DFT results

formula & symmetry & case & theory & theoretical band gap [eV] \\
\hline
Ir2Ti2Ca (100) surface & I4/mmm & thickness t = 4.2 Å & HSEsol+SOC & 0.0 \\
Rb2TaSBr5 & I4mm & - & vdW-DF3-opt2 & 1.6 \\